Simulation summary

The etch step (*Ge)2SiF2 + HF(g) → (*Ge)SiF3 + *GeH (HF breaking the Si-Ge back bond; once the site has reacted with 1 F2; Ge in place of three of the site's Si neighbours) on Si(100)-(2×1) passivated with one F per dimer atom (two per dimer) (1.18 nm² supercell) was studied in r2SCAN+rVV10 (remark: this method missed its lab check on barriers), where its barrier height measured from the adsorbed state equals 1.21 eV, its energy of the TS referenced to the separated reactants equals 0.85 eV, its reverse barrier equals 1.98 eV and its largest cumulative energy rise between any state and a later one on the reaction pathway equals 1.21 eV. Within HSE06-D3(BJ)//r2SCAN+rVV10, the reaction O-H* + CoCp2 → O-Co(C5H5)* + CpH (first ligand exchange) on hydroxylated α-Al₂O₃(0001) with 15.3 bridging OH/nm² (1.37 nm² supercell) (remark: r2SCAN+rVV10 missed its lab check on barriers; a higher saddle may lie on the way; a lower path may exist; a spin crossing wasn't calculated; its electronic state is in doubt; the path was followed in a higher electronic state) is found to have a ΔE‡ (from the adsorbed state) of 2.31 eV, an apparent barrier referenced to separated reactants of 1.47 eV and a reverse reaction barrier relative to the adsorbed product state of 0.44 eV. Within RPBE//r2SCAN+rVV10, the etch step (*CH2)SiF2(CH3) + HF(g) + NH3(g) → *CH3 + NH3(g) + SiF3(CH3)(g) (HF breaking the last Si-C back bond, with NH3 as the proton's relay) on α-cristobalite SiO₂ cut along the (101) plane and hydroxylated to 4.9 Q³ Si–OH groups per nm² (cell area 1.63 nm²) (remark: r2SCAN+rVV10 missed its lab check on barriers; a higher saddle may lie on the way; a lower adsorbed state, with the proton already passed, may exist; the saddle covers only a later part of the step) is found to have a barrier height ΔE‡ above the adsorbed pre-reaction complex of 1.88 eV. Within rev-vdW-DF2//r2SCAN+rVV10, the etch step (*Ge)2(*GeCl)GeCl + Cl2(g) → (*Ge)2GeCl2 + *GeCl2 (Cl2 breaking the Ge-Ge dimer bond) on Ge(100)-(2×1), with one Cl on each dimer atom (1.28 nm² cell) (remark: r2SCAN+rVV10 missed its lab check on barriers; a lower path may exist; its electronic state is in doubt) is found to have a barrier height measured from the adsorbed state of 0.85 eV, an energy of the TS referenced to the separated reactants of 0.70 eV, a reverse barrier of 2.22 eV and a largest cumulative energy rise between any state and a later one on the reaction pathway of 0.85 eV. The reaction N-H* + BCl3 → N-BCl2* + HCl on amorphous Si3N4 with 4.3 NH2 and 4.3 NH per nm² (1.16 nm² cell) was studied in r2SCAN+rVV10 (remark: this method missed its lab check on barriers; includes a surface proton's move; its edge-sharing tetrahedra may be unusually reactive; one patch of a glass that a learned potential made; the slab has a lower form), where its barrier height measured from the adsorbed state equals 0.56 eV. The reaction Si-C + NH3 → Si-NH2 + H-C of one molecule with one Si-C bond in amorphous hydrogenated silicon carbonitride (a-SiCN:H) containing 21 at.% hydrogen (Si₄₆N₃₂C₂₆H₂₈ model) (scission of a representative 1.9 Å bond, with 2 N and 2 C around the attacked silicon and 2 H and 2 Si around the leaving carbon, whose other bonds lie 107°, 110° and 112° from it) was studied in r2SCAN on r2SCAN+rVV10 geometries (remark: barely checked against measurements; the glass is a bond-switching model; other bonds change too; this glass's gap and easiest reactions may be those of defects; probably about 0.2 eV too low, to judge by coupled cluster on molecules; the highest of 2 saddles; includes the molecule's move from another atom, where it may react more easily; a higher saddle may lie on the way), where its activation energy relative to the molecule's lowest-energy state next to the bond equals 0.76 eV. The reaction N-H* + PH2(tBu) → N-PH2* + isobutane (PH2(tBu) = (tert-butyl)phosphine) on amorphous Si2N2O with 1.7 NH2, 3.4 OH and 3.4 NH per nm² (1.18 nm² cell) was studied in optB88-vdW//r2SCAN+rVV10 (remark: r2SCAN+rVV10 missed its lab check on barriers; its edge-sharing tetrahedra may be unusually reactive; one patch of a glass that a learned potential made; the slab has a lower form), where its barrier height measured from the adsorbed state equals 3.06 eV and its transition-state energy referenced to the reactants at infinite separation equals 2.41 eV. Within RPBE//r2SCAN+rVV10, the reaction Et2S → C2H5S* + C2H5* (Et2S = diethyl sulfide) on pristine W(110) (surface cell area 1.13 nm²) (remark: r2SCAN+rVV10 missed its lab check on barriers) is found to have a barrier height measured from the adsorbed state of 0.98 eV and a transition-state energy referenced to the reactants at infinite separation of -0.03 eV. Within RPBE//r2SCAN+rVV10, the reaction HBpin → B(pin)* + H* (HBpin = pinacolborane) on pristine Mo(110) (surface cell area 1.12 nm²) (remark: r2SCAN+rVV10 missed its lab check on barriers) is found to have a barrier height measured from the adsorbed state of 0.06 eV and a transition-state energy referenced to the reactants at infinite separation of -0.27 eV. The reaction C6H11O* + H2O → C6H12O + OH* at a full inhibitor layer of 3-hexyne (bound by hexyne + H* → C6H11*; 2.5 per nm²) on amorphous HfO2 with 6.7 OH per nm² (1.19 nm² cell) was studied in r2SCAN+rVV10 (remark: this method missed its lab check on layers' densities and losses; one patch of a glass that a learned potential made), where its barrier height measured from the adsorbed state equals 0.88 eV, its transition-state energy referenced to the reactants at infinite separation equals -0.15 eV, its reaction energy before product desorption, relative to the separated reactants equals -0.21 eV, its ΔE_rxn (separated reactants → separated products) equals 0.47 eV and its desorption energy of the gaseous by-product equals 0.68 eV. The ligand transfer F* + HCl → Cl* + HF, which hands Cl to a top Zn atom (originally bonded to 4 F and 1 O) on fluorinated wurtzite ZnO(10-10), with 11.9 F per nm² (1.34 nm² cell) was studied in r2SCAN+rVV10 (remark: this method missed its lab check on barriers; the surface is metastable, as it has a lower form), where its barrier height measured from the adsorbed state equals 0.08 eV, its energy of the TS referenced to the separated reactants equals -0.35 eV and its activation energy of the reverse reaction, measured from the adsorbed products equals 0.24 eV. Within optB88-vdW//r2SCAN+rVV10, the reaction O-H* + Ru(tmm)(CO)3 → O-Ru(CO)3(tmm·H)* (Ru(tmm)(CO)3 = tricarbonyl(trimethylenemethane)ruthenium) on Cu₂O(100) with 5.6 bridging OH/nm² (model of native copper oxide) (surface cell area 1.43 nm²) (remark: r2SCAN+rVV10 missed its lab check on barriers) is found to have a barrier height measured from the adsorbed state of 0.91 eV and a transition-state energy referenced to the reactants at infinite separation of 0.17 eV. Within HSE06-D3(BJ)//r2SCAN+rVV10 with a ωB97M-V cluster correction, the etch step (*Ge)2(*SiH)GeH + Cl2(g) → (*Ge)2GeHCl + *SiHCl (Cl2 breaking the Ge-Si dimer bond) on Si0.5Ge0.5(100)-(2×1), with one H on each dimer atom (1.22 nm² cell) (remark: r2SCAN+rVV10 missed its lab check on barriers; a lower path may exist; one random arrangement of the alloy) is found to have a barrier height measured from the adsorbed state of 0.78 eV, an energy of the TS referenced to the separated reactants of 0.62 eV, a reverse barrier of 3.98 eV and a largest cumulative energy rise between any state and a later one on the reaction pathway of 0.78 eV. The reaction O-BCl2* + H2O → O-BCl(OH)* + HCl (co-reactant's ligand exchange; following O-H* + BCl3 → O-BCl2* + HCl; the grafted B is bonded to one O and one OH of the surface) on amorphous InGaZnO₄ surface with an OH density of 6.9 nm⁻² (1.16 nm² supercell) was studied in HSE06-D3(BJ)//r2SCAN+rVV10 (remark: r2SCAN+rVV10 missed its lab check on barriers; one patch of a glass that a learned potential made; the barrier may be largely the molecule's release from another site; the saddle covers only part of the step; the saddle may be that of another motion), where its ΔE‡ (from the adsorbed state) equals 0.47 eV, its apparent barrier referenced to separated reactants equals -0.52 eV and its effective energy barrier including the desorption step (largest climb from any state to any later state) equals 1.09 eV. Within RPBE//r2SCAN+rVV10, the reaction SiCl3CH3(g) → SiCl2CH3* + Cl* (dissociative adsorption; SiCl2CH3 goes to the C atom and Cl to the Si atom) at an atom of a step's edge and the lower terrace's nearest (bare Si and bare C) on stepped 4H-SiC(0001̄) surface with bilayer steps, H-terminated except at the reaction site (2.62 nm² supercell) (remark: r2SCAN+rVV10 missed its lab check on barriers) is found to have a ΔE‡ (from the adsorbed state) of 0.97 eV, an apparent barrier referenced to separated reactants of 1.11 eV, a reverse barrier of 0.40 eV and a max(Ej − Ei) over all states i and later states j of the reaction path of 1.11 eV. Within RPBE//r2SCAN+rVV10, the reaction O-H* + Ru(EtCp)(NC4H4) → O-Ru(EtCp)* + pyrrole (Ru(EtCp)(NC4H4) = (ethylcyclopentadienyl)(pyrrolyl)ruthenium) on TiN(111) ending in a complete oxygen layer at the would-be nitrogen sites, with every third O atom bonded to H (surface cell area 0.93 nm²) (remark: r2SCAN+rVV10 missed its lab check on barriers; a higher saddle may lie on the way; an unconfirmed saddle) is found to have a barrier height measured from the adsorbed state of 2.08 eV and a transition-state energy referenced to the reactants at infinite separation of 2.02 eV.